DFT results

Compound & Method & Remark & Result \\
\hline
Pd$_2$B(101) contact to BaZnO$_2$(0001) & r²SCAN+rVV10 with HSE06 band edges & this method failed a lab check: a barrier's change between two metals on one substrate & electron Schottky barrier 1.95 eV; hole Schottky barrier 2.03 eV \\
CdGeAs$_2$(101) on a MoSe$_2$(0001) substrate & r²SCAN+rVV10 & - & work of separation (WoS) 0.233 J/m2; shortest interatomic distance across the interface 3.14 angstrom; interface dipole (ID) 0.00116 eV \\